Task: estimate the RPBE result for an individual Au adatom on Cu(111) at +3% (tensile) in-plane biaxial strain (remark: the same calculation in r2SCAN+rVV10 missed its lab check on metal adatoms).
Answer: atomic adsorption energy with respect to the isolated atom (negative means binding) -2.464 eV

Task: estimate the r2SCAN+rVV10 result for a single Sn adatom on Ru(10-10) (remark: this method missed its lab check on metal adatoms; the slab's magnetism may be an artefact).
Answer: atomic adsorption energy with respect to the isolated atom (negative means binding) -5.388 eV

Task: estimate the r2SCAN+rVV10 result for a single Co adatom on Mo(110) with 0.25 ML Pt substituted into the top layer (remark: this method missed its lab check on metal adatoms; functionals disagree on its spin; the added element's arrangement is assumed).
Answer: atomic adsorption energy with respect to the isolated atom (negative means binding) -4.276 eV

Q: What does RPBE give for a single Mo adatom on Al(111) under 1.5% of biaxial tension (remark: the same calculation in r2SCAN+rVV10 missed its lab check on metal adatoms; functionals disagree on its spin)?
A: The atomic adsorption energy with respect to the isolated atom (negative means binding) is -2.909 eV.